Calculated properties

We ran r2SCAN meta-GGA on L10 CuAu [P4/mmm] (remark: not checked against measurements; the lattice has imaginary phonons at 295 K in one or more functionals) and found that its resistivity–mean free path product for transport along a, constant-λ approximation is 7.57 ×10⁻¹⁶ Ω m², its c-axis ρ₀λ figure of merit in the constant-mean-free-path approximation is 8.88 ×10⁻¹⁶ Ω m² and its orientation-averaged ρ₀λ figure of merit in the constant-mean-free-path approximation is 7.96 ×10⁻¹⁶ Ω m².
When the K-Au-In compound K3Au5In [Imma] (r2SCAN structure, axes a < c < b) is calculated with LAK, the resistivity–mean free path product for transport along a, constant-λ approximation is 27.1 ×10⁻¹⁶ Ω m², the ρλ along the b axis at constant λ is 47.0 ×10⁻¹⁶ Ω m², the c-axis ρ₀λ figure of merit in the constant-mean-free-path approximation is 54.8 ×10⁻¹⁶ Ω m² and the ρλ (constant λ, from direction-averaged σ) is 39.3 ×10⁻¹⁶ Ω m².
When scandium copper silicide (ScCu2Si2) [I4/mmm] is calculated with TASK (remark: not checked against measurements), the resistivity–mean free path product for transport along a, constant-λ approximation is 18.5 ×10⁻¹⁶ Ω m², the c-axis ρ₀λ figure of merit in the constant-mean-free-path approximation is 18.2 ×10⁻¹⁶ Ω m² and the orientation-averaged ρ₀λ figure of merit in the constant-mean-free-path approximation is 18.4 ×10⁻¹⁶ Ω m².
When the Li-In compound Li3In2 [R-3m] (r2SCAN structure) is calculated with HSE06 hybrid DFT, the resistivity–mean free path product for transport along a, constant-λ approximation is 15.5 ×10⁻¹⁶ Ω m², the c-axis ρ₀λ figure of merit in the constant-mean-free-path approximation is 21.9 ×10⁻¹⁶ Ω m² and the ρλ (constant λ, from direction-averaged σ) is 17.2 ×10⁻¹⁶ Ω m².
We ran HSE06 hybrid DFT on lutetium iridium boride (LuIr3B2) [P6/mmm] (r2SCAN structure) and found that its resistivity–mean free path product for transport along a, constant-λ approximation is 26.2 ×10⁻¹⁶ Ω m², its c-axis ρ₀λ figure of merit in the constant-mean-free-path approximation is 12.2 ×10⁻¹⁶ Ω m² and its ρλ (constant λ, from direction-averaged σ) is 18.9 ×10⁻¹⁶ Ω m².
When CrB-type VB [Cmcm] is calculated with RPBE (remark: not checked against measurements), the resistivity–mean free path product for transport along a, constant-λ approximation is 18.0 ×10⁻¹⁶ Ω m², the ρλ along the b axis at constant λ is 11.8 ×10⁻¹⁶ Ω m², the c-axis ρ₀λ figure of merit in the constant-mean-free-path approximation is 11.8 ×10⁻¹⁶ Ω m² and the orientation-averaged ρ₀λ figure of merit in the constant-mean-free-path approximation is 13.3 ×10⁻¹⁶ Ω m².
We ran LAK on delta-HfN (r2SCAN structure) and found that its ρ₀ × λ, isotropic constant electron mean free path is 6.62 ×10⁻¹⁶ Ω m².
When the Mg-Au compound Mg3Au [P6_3/mmc] (r2SCAN structure) is calculated with r²SCAN with spin–orbit coupling, the resistivity–mean free path product for transport along a, constant-λ approximation is 13.8 ×10⁻¹⁶ Ω m², the c-axis ρ₀λ figure of merit in the constant-mean-free-path approximation is 22.2 ×10⁻¹⁶ Ω m² and the ρλ (constant λ, from direction-averaged σ) is 15.8 ×10⁻¹⁶ Ω m².
We ran LAK on the La-Pd-Pb compound La2Pd2Pb [P4/mbm] (r2SCAN structure) and found that its resistivity–mean free path product for transport along a, constant-λ approximation is 22.7 ×10⁻¹⁶ Ω m², its c-axis ρ₀λ figure of merit in the constant-mean-free-path approximation is 18.0 ×10⁻¹⁶ Ω m² and its ρλ (constant λ, from direction-averaged σ) is 20.9 ×10⁻¹⁶ Ω m².
When MgPt5P [P4/mmm] (r2SCAN structure) is calculated with r2SCAN meta-GGA, the resistivity–mean free path product for transport along a, constant-λ approximation is 15.4 ×10⁻¹⁶ Ω m², the c-axis ρ₀λ figure of merit in the constant-mean-free-path approximation is 14.6 ×10⁻¹⁶ Ω m² and the ρλ (constant λ, from direction-averaged σ) is 15.1 ×10⁻¹⁶ Ω m².
When osmium oxide (OsO2) [Pa-3] (r2SCAN structure) is calculated with HSE06 hybrid DFT, the ρ₀ × λ, isotropic constant electron mean free path is 16.5 ×10⁻¹⁶ Ω m².
We ran HSE06 hybrid DFT on Heusler LiAg2In (remark: not checked against measurements) and found that its ρ₀ × λ, isotropic constant electron mean free path is 9.48 ×10⁻¹⁶ Ω m².